Relaxed structures from a DFT study of the reaction Si2H6(g) + Cl* → SiH3* + SiH3Cl(g) (exchange with a surface group; the two bonds swap partners) at a surface Sn atom next to Ge on Cl-covered Ge(001)-2×1

They can include metastable forms and reference structures, such as a clean host or a free molecule. Learned potentials proposed many of the starting structures, and made any amorphous part.

A slab (Cl16Ge111H38Si2Sn), relaxed in r2SCAN+rVV10 with the first 64 atoms held:
168
Lattice="16.001 0 0 0 16.001 0 0 0 30" pbc="T T F"
H 2 0.829 6
H 6 0.829 6
H 10.001 0.829 6
H 14.001 0.829 6
H 2 3.171 6
H 6 3.171 6
H 10.001 3.171 6
H 14.001 3.171 6
H 2 4.829 6
H 6 4.829 6
H 10.001 4.829 6
H 14.001 4.829 6
H 2 7.171 6
H 6 7.171 6
H 10.001 7.171 6
H 14.001 7.171 6
H 2 8.83 6
H 6 8.83 6
H 10.001 8.83 6
H 14.001 8.83 6
H 2 11.172 6
H 6 11.172 6
H 10.001 11.172 6
H 14.001 11.172 6
H 2 12.83 6
H 6 12.83 6
H 10.001 12.83 6
H 14.001 12.83 6
H 2 15.172 6
H 6 15.172 6
H 10.001 15.172 6
H 14.001 15.172 6
Ge 2 2 7
Ge 6 2 7
Ge 10.001 2 7
Ge 14.001 2 7
Ge 2 6 7
Ge 6 6 7
Ge 10.001 6 7
Ge 14.001 6 7
Ge 2 10.001 7
Ge 6 10.001 7
Ge 10.001 10.001 7
Ge 14.001 10.001 7
Ge 2 14.001 7
Ge 6 14.001 7
Ge 10.001 14.001 7
Ge 14.001 14.001 7
Ge 0 2 8.414
Ge 4 2 8.414
Ge 8.001 2 8.414
Ge 12.001 2 8.414
Ge 0 6 8.414
Ge 4 6 8.414
Ge 8.001 6 8.414
Ge 12.001 6 8.414
Ge 0 10.001 8.414
Ge 4 10.001 8.414
Ge 8.001 10.001 8.414
Ge 12.001 10.001 8.414
Ge 0 14.001 8.414
Ge 4 14.001 8.414
Ge 8.001 14.001 8.414
Ge 12.001 14.001 8.414
Ge 4.027 0 9.822
Ge 7.97 0 9.82
Ge 12.032 0 9.819
Ge 15.977 0 9.821
Ge 4.024 3.999 9.821
Ge 7.975 4.001 9.823
Ge 12.028 4 9.823
Ge 15.976 4 9.821
Ge 4.029 8 9.828
Ge 7.972 8.001 9.825
Ge 12.024 8 9.828
Ge 15.973 8.001 9.825
Ge 4.024 12.002 9.821
Ge 7.975 12.001 9.823
Ge 12.028 12 9.823
Ge 15.976 12.001 9.821
Ge 10.002 0 11.147
Ge 2.001 0 11.162
Ge 1.999 4.002 11.163
Ge 10.002 4.006 11.163
Ge 1.999 8.001 11.166
Ge 9.995 8.001 11.17
Ge 1.999 11.999 11.163
Ge 10.002 11.995 11.163
Ge 5.998 0 11.307
Ge 14.005 0 11.305
Ge 5.998 3.996 11.302
Ge 14.004 3.999 11.305
Ge 6.004 8.001 11.319
Ge 14 8 11.313
Ge 5.998 12.005 11.303
Ge 14.004 12.002 11.305
Ge 2.001 2.001 12.538
Ge 10.002 1.996 12.524
Ge 1.996 6.001 12.544
Ge 1.996 10 12.544
Ge 2.001 14 12.538
Ge 10.001 14.005 12.524
Ge 9.991 6.003 12.551
Ge 9.99 9.998 12.551
Ge 5.999 1.999 12.764
Ge 14.006 1.999 12.761
Ge 5.997 5.987 12.763
Ge 14.002 5.995 12.765
Ge 5.996 10.014 12.764
Ge 14.002 10.006 12.765
Ge 5.999 14.003 12.764
Ge 14.005 14.002 12.761
Ge 0.09 2 14.082
Ge 3.912 2 14.082
Ge 8.094 1.978 14.067
Ge 11.913 1.995 14.063
Ge 8.075 5.939 14.085
Ge 0.083 5.998 14.091
Ge 3.913 5.996 14.082
Ge 11.913 5.994 14.077
Ge 0.083 10.002 14.091
Ge 3.913 10.005 14.082
Ge 11.913 10.008 14.077
Ge 8.075 10.062 14.086
Ge 0.09 14 14.081
Ge 3.911 14 14.082
Ge 8.093 14.024 14.067
Ge 11.912 14.006 14.062
Ge 0.74 -0.001 15.336
Ge 3.261 0 15.336
Ge 8.749 0 15.33
Ge 11.268 0 15.327
Ge 0.739 3.998 15.342
Ge 3.261 3.999 15.34
Ge 8.745 3.954 15.33
Ge 11.27 3.986 15.331
Ge 0.75 8 15.337
Ge 3.261 8.001 15.325
Ge 0.739 12.002 15.342
Ge 3.261 12.002 15.341
Ge 8.744 12.047 15.33
Ge 11.27 12.016 15.331
Ge 11.427 8.001 15.393
Sn 8.712 8 15.57
Cl 12.7 8.003 17.139
Cl 8.009 0.001 17.349
Cl 12.008 0.001 17.346
Cl 12.064 3.926 17.33
Cl 7.974 3.957 17.341
Cl 7.971 12.046 17.339
Cl 12.065 12.077 17.33
Cl 0.002 0 17.356
Cl 4 0 17.356
Cl 0.006 3.996 17.364
Cl 4.001 4.001 17.359
Cl 0.174 8 17.408
Cl 3.89 8.001 17.378
Cl 0.006 12.005 17.364
Cl 3.999 12.002 17.36
Cl 7.42 7.996 17.519
H 10.098 6.347 17.82
H 10.095 9.657 17.807
Si 10.186 6.836 19.227
Si 10.176 9.183 19.22
H 11.443 6.304 19.81
H 11.423 9.732 19.807
H 9.006 9.732 19.947
H 9.028 6.282 19.971

A slab (Cl16Ge111H38Si2Sn), relaxed in r2SCAN+rVV10 with the first 64 atoms held:
168
Lattice="16.001 0 0 0 16.001 0 0 0 30" pbc="T T F"
H 2 0.829 6
H 6 0.829 6
H 10.001 0.829 6
H 14.001 0.829 6
H 2 3.171 6
H 6 3.171 6
H 10.001 3.171 6
H 14.001 3.171 6
H 2 4.829 6
H 6 4.829 6
H 10.001 4.829 6
H 14.001 4.829 6
H 2 7.171 6
H 6 7.171 6
H 10.001 7.171 6
H 14.001 7.171 6
H 2 8.83 6
H 6 8.83 6
H 10.001 8.83 6
H 14.001 8.83 6
H 2 11.172 6
H 6 11.172 6
H 10.001 11.172 6
H 14.001 11.172 6
H 2 12.83 6
H 6 12.83 6
H 10.001 12.83 6
H 14.001 12.83 6
H 2 15.172 6
H 6 15.172 6
H 10.001 15.172 6
H 14.001 15.172 6
Ge 2 2 7
Ge 6 2 7
Ge 10.001 2 7
Ge 14.001 2 7
Ge 2 6 7
Ge 6 6 7
Ge 10.001 6 7
Ge 14.001 6 7
Ge 2 10.001 7
Ge 6 10.001 7
Ge 10.001 10.001 7
Ge 14.001 10.001 7
Ge 2 14.001 7
Ge 6 14.001 7
Ge 10.001 14.001 7
Ge 14.001 14.001 7
Ge 0 2 8.414
Ge 4 2 8.414
Ge 8.001 2 8.414
Ge 12.001 2 8.414
Ge 0 6 8.414
Ge 4 6 8.414
Ge 8.001 6 8.414
Ge 12.001 6 8.414
Ge 0 10.001 8.414
Ge 4 10.001 8.414
Ge 8.001 10.001 8.414
Ge 12.001 10.001 8.414
Ge 0 14.001 8.414
Ge 4 14.001 8.414
Ge 8.001 14.001 8.414
Ge 12.001 14.001 8.414
Ge 4.026 0 9.821
Ge 7.971 -0.001 9.82
Ge 12.034 -0.001 9.818
Ge 15.976 0 9.821
Ge 4.025 3.999 9.821
Ge 7.979 4.002 9.825
Ge 12.026 4.002 9.825
Ge 15.974 4 9.822
Ge 4.028 8 9.826
Ge 7.973 7.999 9.825
Ge 12.024 7.999 9.828
Ge 15.972 8 9.824
Ge 4.024 12.002 9.82
Ge 7.976 12.001 9.823
Ge 12.028 12 9.823
Ge 15.975 12.002 9.821
Ge 10.004 15.996 11.145
Ge 2.001 0.001 11.161
Ge 1.999 4.001 11.161
Ge 10.004 4.014 11.173
Ge 1.999 8.001 11.163
Ge 9.996 7.997 11.171
Ge 1.999 12 11.161
Ge 10.003 11.994 11.164
Ge 5.997 0 11.305
Ge 14.005 0 11.306
Ge 5.999 3.996 11.302
Ge 14.002 4 11.308
Ge 6.003 8 11.316
Ge 14 7.999 11.314
Ge 5.997 12.007 11.299
Ge 14.004 12.002 11.305
Ge 2.001 2.001 12.538
Ge 10.004 1.992 12.518
Ge 1.996 6 12.539
Ge 1.996 10.001 12.54
Ge 9.991 9.995 12.547
Ge 2.001 14.001 12.536
Ge 10.003 14.003 12.528
Ge 9.995 6.011 12.571
Ge 5.998 1.997 12.761
Ge 14.006 1.999 12.761
Ge 5.996 5.988 12.762
Ge 14 5.995 12.77
Ge 5.993 10.014 12.756
Ge 14.003 10.006 12.762
Ge 5.997 14.004 12.761
Ge 14.005 14.001 12.761
Ge 0.091 2 14.081
Ge 3.913 2.001 14.081
Ge 8.096 1.972 14.057
Ge 11.912 1.994 14.059
Ge 8.068 5.942 14.098
Ge 0.087 5.999 14.087
Ge 3.911 5.995 14.075
Ge 11.92 6.004 14.104
Ge 0.085 10.001 14.087
Ge 3.912 10.006 14.076
Ge 11.914 10.003 14.071
Ge 8.069 10.057 14.074
Ge 0.091 14.001 14.079
Ge 3.911 14 14.08
Ge 8.09 14.025 14.066
Ge 11.915 14.004 14.07
Ge 0.741 -0.001 15.335
Ge 3.262 0 15.335
Ge 8.749 0 15.331
Ge 11.268 0 15.328
Ge 8.742 3.946 15.319
Ge 0.742 3.998 15.34
Ge 3.263 4 15.339
Ge 11.269 3.981 15.333
Ge 0.753 8 15.336
Ge 3.267 8 15.321
Ge 0.738 12.002 15.338
Ge 3.26 12.001 15.338
Ge 8.741 12.042 15.313
Ge 11.26 12.006 15.322
Ge 11.417 8.017 15.416
Sn 8.712 8.01 15.575
Cl 12.567 8.09 17.235
Cl 8.008 0.005 17.35
Cl 7.928 3.923 17.314
Cl 12.068 3.881 17.33
Cl 8.01 12.015 17.337
Cl 12.011 15.987 17.345
Cl 0.005 0 17.356
Cl 4.001 0 17.354
Cl 0.007 3.998 17.361
Cl 4.004 4.007 17.358
Cl 0.139 7.999 17.395
Cl 3.962 7.993 17.354
Cl 4.003 11.998 17.355
Cl 11.976 11.994 17.351
Cl 15.994 12.006 17.355
Cl 7.613 8.128 17.627
H 10.089 6.243 17.949
Si 10.208 6.452 19.42
H 10.159 7.91 19.687
H 11.533 5.937 19.85
H 7.163 5.712 20.029
H 8.664 3.871 20.459
Si 8.497 5.343 20.565
H 8.553 5.719 22.001

A slab (Cl15Ge111H35SiSn), relaxed in r2SCAN+rVV10 with the first 64 atoms held:
163
Lattice="16.001 0 0 0 16.001 0 0 0 30" pbc="T T F"
H 2 0.829 6
H 6 0.829 6
H 10.001 0.829 6
H 14.001 0.829 6
H 2 3.171 6
H 6 3.171 6
H 10.001 3.171 6
H 14.001 3.171 6
H 2 4.829 6
H 6 4.829 6
H 10.001 4.829 6
H 14.001 4.829 6
H 2 7.171 6
H 6 7.171 6
H 10.001 7.171 6
H 14.001 7.171 6
H 2 8.83 6
H 6 8.83 6
H 10.001 8.83 6
H 14.001 8.83 6
H 2 11.172 6
H 6 11.172 6
H 10.001 11.172 6
H 14.001 11.172 6
H 2 12.83 6
H 6 12.83 6
H 10.001 12.83 6
H 14.001 12.83 6
H 2 15.172 6
H 6 15.172 6
H 10.001 15.172 6
H 14.001 15.172 6
Ge 2 2 7
Ge 6 2 7
Ge 10.001 2 7
Ge 14.001 2 7
Ge 2 6 7
Ge 6 6 7
Ge 10.001 6 7
Ge 14.001 6 7
Ge 2 10.001 7
Ge 6 10.001 7
Ge 10.001 10.001 7
Ge 14.001 10.001 7
Ge 2 14.001 7
Ge 6 14.001 7
Ge 10.001 14.001 7
Ge 14.001 14.001 7
Ge 0 2 8.414
Ge 4 2 8.414
Ge 8.001 2 8.414
Ge 12.001 2 8.414
Ge 0 6 8.414
Ge 4 6 8.414
Ge 8.001 6 8.414
Ge 12.001 6 8.414
Ge 0 10.001 8.414
Ge 4 10.001 8.414
Ge 8.001 10.001 8.414
Ge 12.001 10.001 8.414
Ge 0 14.001 8.414
Ge 4 14.001 8.414
Ge 8.001 14.001 8.414
Ge 12.001 14.001 8.414
Ge 4.026 0 9.821
Ge 7.973 0 9.821
Ge 12.031 0 9.821
Ge 15.975 0 9.822
Ge 4.027 3.999 9.821
Ge 7.979 4 9.823
Ge 12.027 4.001 9.825
Ge 15.974 4 9.821
Ge 4.029 8.001 9.824
Ge 7.972 8.001 9.822
Ge 12.025 8.001 9.825
Ge 15.971 8.001 9.822
Ge 4.027 12.001 9.822
Ge 7.978 12.001 9.824
Ge 12.022 11.998 9.828
Ge 15.971 12.002 9.821
Ge 2.001 0.002 11.16
Ge 10.003 -0.001 11.154
Ge 2 4.001 11.158
Ge 10.003 4.009 11.17
Ge 1.998 8.001 11.157
Ge 9.997 8.002 11.162
Ge 1.997 12.004 11.156
Ge 9.998 11.986 11.178
Ge 5.998 0 11.305
Ge 14.003 0 11.308
Ge 6.002 3.997 11.301
Ge 14.003 4.001 11.308
Ge 6.001 8.001 11.311
Ge 14 8.001 11.31
Ge 6.003 12.003 11.304
Ge 14 12 11.308
Ge 2.002 2.002 12.536
Ge 10.004 1.998 12.532
Ge 1.998 6.002 12.534
Ge 9.999 6.013 12.547
Ge 1.991 10.003 12.53
Ge 2 14.002 12.535
Ge 10.002 14.003 12.533
Ge 9.987 9.982 12.563
Ge 6 1.998 12.76
Ge 14.003 2 12.763
Ge 6.009 5.992 12.755
Ge 14.001 5.999 12.765
Ge 6.008 10.008 12.761
Ge 13.996 10.002 12.766
Ge 6 14.003 12.761
Ge 14.002 14.001 12.763
Ge 0.091 2.001 14.078
Ge 3.914 2.002 14.078
Ge 8.089 1.978 14.071
Ge 11.915 2 14.077
Ge 0.089 6.002 14.083
Ge 3.92 5.997 14.064
Ge 8.085 5.995 14.078
Ge 11.916 6.018 14.081
Ge 0.086 10.001 14.083
Ge 3.912 10.012 14.056
Ge 8.073 10.002 14.107
Ge 11.912 9.984 14.086
Ge 0.089 14.002 14.078
Ge 3.912 14.003 14.077
Ge 8.088 14.019 14.073
Ge 11.914 14.002 14.076
Ge 0.741 0.001 15.333
Ge 3.261 0.002 15.333
Ge 8.748 -0.001 15.335
Ge 11.268 0.001 15.334
Ge 0.742 4.001 15.335
Ge 3.264 4.006 15.331
Ge 8.738 3.984 15.285
Ge 11.257 4.007 15.315
Ge 0.755 8.002 15.335
Ge 3.272 8.008 15.299
Ge 0.74 12.002 15.334
Ge 3.261 12 15.328
Ge 8.736 12.02 15.303
Ge 11.258 11.998 15.319
Ge 11.318 8 15.393
Sn 8.642 7.985 15.697
Cl 8.009 4.058 17.324
Cl 4.043 8.036 17.318
Cl 12.342 8 17.301
Cl 4.013 11.989 17.346
Cl 8.007 11.977 17.337
Cl 0.005 0.001 17.355
Cl 3.999 0.003 17.354
Cl 8.003 0.007 17.355
Cl 12.007 0.002 17.354
Cl 0.004 3.999 17.356
Cl 4.013 4.022 17.351
Cl 11.952 4.015 17.355
Cl 0.104 8.001 17.384
Cl 0.002 12.005 17.355
Cl 11.969 11.997 17.352
Si 8 7.753 18.193
H 6.74 6.988 18.279
H 9.131 7.015 18.799
H 7.862 9.111 18.761
